Simulation summary

Task: estimate the r2SCAN meta-GGA result for LiNbAs2O7 (P1).
Answer: volume 13.2 Å³ per atom